Crystal & Symmetry & System & Theory & Remark & net magnetic moment μ [μ_B/atom] \\
\hline
WCo₅PtAl & Amm2 & - & r2SCAN & - & 0.77 \\
MnP-type FeAs & - & - & PBEsol+SOC & not the ground state & 0.23 \\
EuAgSeF & P4/nmm & (100) surface, 10.2 Å thick film & r2SCAN & - & 1.75 \\
PdNi & P3m1 & (112̄0) surface, 7.9 Å thick film & HSE06 & doubtful: the run may have ended in a false, metastable or unconverged electronic or spin state & 0.65 \\
ScFeIrRh & F4̄3m & (110) surface, 6.5 Å thick film & BLYP & - & 0.96 \\
Cs2LiCrBr6 & P-3m1 & - & vdW-DF2 & - & 0.30 \\
CaNi2O5 & Pmmn & (100) surface, 7.2 Å film & vdW-DF2 & - & 0.25 \\
Hf₅Co₄Pd & P4/mmm & (110) surface, 8.8 Å thick film & r2SCAN+rVV10 & - & 0.25 \\
FePt₄ & R3̄m & (101̄1) surface, 4.7 Å thick film & r2SCAN & - & 0.81 \\
MnFeAs & F4̄3m & - & r2SCAN & doubtful & 0.67 \\
SrNiTeO₆ & P312 & (112̄0) surface, 5.0 Å thick film & HISS & - & 0.22 \\
CaFe₃O₅ & Cmcm & - & PBEsol & - & 1.11 \\
VMn₂Zn & P4/mmm & - & PBEsol & doubtful & 0.70 \\
Sr2FeTaO6 & P21/c & - & r2SCAN+rVV10 & not the ground state & 0.50 \\
Fe₁₃CoIr₂ & P4/mmm & - & PBEsol+SOC & - & 2.26 \\
FeCo2PdNi4 & Pmmm & - & r2SCAN & - & 1.21 \\
perovskite GdInO₃ & - & (100) surface, 8.8 Å thick film & r2SCAN & - & 1.40 \\
HoPd₂Si₂ & I4/mmm & - & HSE06 & - & 0.81 \\
Fe₄P₂O₁₁ & P1̄ & - & PBEsol & not the ground state & 1.05 \\
FeCoPt & Imm2 & - & PBEsol & - & 1.57 \\
ZrCo₂Ni₄ & I4/mmm & (101) surface, 3.7 Å thick film & PBEsol & - & 0.61 \\
WRhNi₆ & I4/mmm & (100) surface, 5.5 Å thick film & LDA & - & 0.08 \\
RhCu₅ & - & thin film exposing the (010) face, thickness ≈ 7 Å, Ni substituted for the outermost Cu & HSE12s & - & 0.51 \\
MgMnCu₂S₄ & I4̄2m & (100) surface, 10.6 Å thick film & r2SCAN & - & 0.50 \\
CrMn₂Ni & P4/mmm & (110) surface, 8.2 Å thick film & PBEsol & doubtful & 1.07 \\
Ba₂RuO₂Se₂ & C2/m & (010) surface, 8.0 Å thick film & r2SCAN & - & 0.29 \\
CoPt₂Cu₄ & Immm & (100) surface, 5.3 Å thick film & r2SCAN+rVV10 & - & 0.34 \\
MnFeCo₅ & P2/m & - & HSE06 & - & 2.20 \\
GeTiSe₃ & R3̄ & free-standing 2D crystal, thickness of 2 layers & rVV10 & - & 0.00 \\
Co₂PdNi & P6̄m2 & - & LDA & - & 1.08 \\
Fe₇Co & P6̄m2 & (112̄0) surface, 3.6 Å thick film & r2SCAN & doubtful: the cells may differ in a second way, such as a distortion that only some of them made, so their differences needn't come from the stated change & 2.85 \\
HfIrCoAl & F4̄3m & (110) surface, 4.3 Å thick film & LDA & - & 0.00 \\